DFT results

hybrid DFT (HSE06) run on scheelite-type yttrium orthovanadate, (101) slab, slab thickness = 4.6 Å finished: specific surface energy = 0.6 J m⁻²
DFT (PBEsol) run on Au₃Al₂ [R3̄m], (101̄1) slab, slab thickness = 10.5 Å finished: specific surface energy = 1.1 J m⁻²
HISS run on WSi2C3 [Imm2], (010) surface, 4.8 Å film (remark: doubtful: it includes the strain energy of another functional's geometry) finished: specific surface energy = 1.5 J m⁻²
hybrid DFT (HSE06) run on Pd₆ZnIn₅ [C2/m], (010) slab, slab thickness = 13.7 Å (remark: doubtful: it includes the strain energy of another functional's geometry) finished: specific surface energy = 0.9 J m⁻²